GePd4Si (space group P-6, hexagonal) (biaxial ε∥ = -0.5%, (0001) plane) was studied in PBEsol, where its volume equals 14 Å3/atom.
HfSSe (space group P3m1, trigonal) was studied in optB88-vdW, where its volume equals 24 Å3/atom.